chalcopyrite zinc tin nitride (I4̄2d, tetragonal), point defect Nᵢ / DFT-HSE06 (remark: further charges may be stable) / double donor level (2+/+) above E_v: 0.66 eV / double donor level (2+/+) below E_c: 0.51 eV
α-aluminum(III) oxide (R3̄c, rhombohedral), C_O–Si_Al pair / PBE0 / triple donor level (3+/2+) above E_v: 2.64 eV / double donor level (2+/+) above E_v: 2.83 eV / donor level (+/0) above E_v: 3.47 eV / acceptor level (0/-) above E_v: 5.16 eV / transition level (-/3-) above E_v: 7.94 eV
orthorhombic MgCd₃O₄ (Pmmm, orthorhombic), point defect In_Cd, site 2t at 0.5 0.5 0.24 / DFT-HSE06 (remark: further charges may be stable) / donor level (+/0) above E_v: 1.29 eV / donor level (+/0) below E_c: 0.00 eV
scheelite-type rubidium metaperiodate, point defect Vac_O / DD-RSH-CAM (remark: further charges may be stable) / donor level (+/0) above E_v: 2.79 eV / donor level (+/0) below E_c: 4.98 eV
orthorhombic HfP₂S₆ (Fdd2, orthorhombic), point defect Cl_S, site 16b at 0.01 0.27 0.33 / DFT-HSE06 / transition level (+/-) above E_v: 1.51 eV / transition level (+/-) below E_c: 1.73 eV
ferroelectric orthorhombic hafnium(IV) oxide, point defect Cᵢ / r2SCAN with HSE06 band edges / acceptor level (0/-) above E_v: 3.62 eV / acceptor level (0/-) below E_c: 2.46 eV / double acceptor level (-/2-) above E_v: 3.72 eV / double acceptor level (-/2-) below E_c: 2.37 eV
wurtzite AlN (P63mc), Ni on Al's site / r2SCAN with HSE06 band edges / double donor level (2+/+) above E_v: 0.10 eV / double donor level (2+/+) below E_c: 5.50 eV / donor level (+/0) above E_v: 0.78 eV / donor level (+/0) below E_c: 4.82 eV / acceptor level (0/-) above E_v: 2.68 eV / acceptor level (0/-) below E_c: 2.92 eV
cubic La₃Au₃Bi₄ (I4̄3d, cubic), point defect Zr_La / r2SCAN+rVV10 with HSE06 band edges / donor level (+/0) above E_v: 0.77 eV / donor level (+/0) below E_c: 0.00 eV